Computed values

Task: estimate the HSE result for P on Si's site next to interstitial H in 3C-SiC in F-43m (3C polytype, charge +1, spin 1/2, about C3v symmetry, nucleus: C with 1 P at 1.77 Å and 3 Si at 1.92 Å, 1.77 Å from the atom with the most spin, mean of 3 alike) (remark: this charge is never the stable one).
Answer: isotropic HFCC for ¹³C 11.1 MHz, dipolar part of the ¹³C hyperfine interaction, (A∥ − A_iso)/2 4.44 MHz, Voronoi spin population of the atom 0.040 electrons, s-projected spin magnetization within the atom's PAW sphere 0.002 electrons and integrated p spin density inside the atomic PAW sphere 0.012 electrons

Task: estimate the HSE result for the Al_{C}-S_{C} complex in diamond (C) (charge 0, spin 1/2, about Cs symmetry, nucleus: C with 4 C at 1.52 to 1.57 Å, 2.48 Å from the atom with the most spin, mean of 2 alike).
Answer: isotropic HFCC for ¹³C 31.5 MHz, dipolar part of the ¹³C hyperfine interaction, (A∥ − A_iso)/2 0.97 MHz, Voronoi spin population of the atom 0.013 electrons and s-projected spin magnetization within the atom's PAW sphere 0.004 electrons